{"compound": "PbC12N4H10Br2", "space_group": "P-1", "method": "r²SCAN+rVV10", "44 component of the elastic stiffness tensor in Voigt notation [GPa]": 19.2, "55 component of the elastic stiffness tensor in Voigt notation [GPa]": 4.5, "66 component of the elastic stiffness tensor in Voigt notation [GPa]": 5.7, "14 component of the elastic stiffness tensor in Voigt notation [GPa]": 1.3, "15 component of the elastic stiffness tensor in Voigt notation [GPa]": 0.0, "16 component of the elastic stiffness tensor in Voigt notation [GPa]": 0.6}
{"compound": "Ti5Sn2N3", "space_group": "R-3m", "method": "r2SCAN", "11 component of the elastic stiffness tensor in Voigt notation [GPa]": 260, "12 component of the elastic stiffness tensor in Voigt notation [GPa]": 77.9, "13 component of the elastic stiffness tensor in Voigt notation [GPa]": 135, "33 component of the elastic stiffness tensor in Voigt notation [GPa]": 292, "44 component of the elastic stiffness tensor in Voigt notation [GPa]": 99.9, "14 component of the elastic stiffness tensor in Voigt notation [GPa]": -2.4}